First-principles data

HSE06 ΔSCF on r²SCAN+rVV10 geometries gives a surface Ga atom (bonded to 3 O, and to Cl of the adsorbate; level with the adsorbate-free surface's top heavy atom) beside intact adsorbed MoO2Cl2 on bare β-Ga$_2$O$_3$ (010) surface (surface coverage 0.73 nm⁻²) (remark: its lab check passed, but had no case like this; the surface is metastable, as it has a lower form; at best metastable, as a reacted form is lower) a Ga 2p3/2 BE shift from the substrate signal of 0.07 eV.